crystal, symmetry, case, theory, C_Q(²⁵Mg) [MHz], integrated spin magnetization in the atom's Voronoi volume [electrons]
MgO, Fm-3m, "N on O's site next to N on O's site, charge +2, spin 1, about D2h symmetry, nucleus: Mg with 4 O at 1.91 to 2.17 Å and 2 N at 2.01 to 2.03 Å, 2.01 Å from the atom with the most spin, mean of 2 alike", r2SCAN on HSE06 geometries, 11.0, 0.032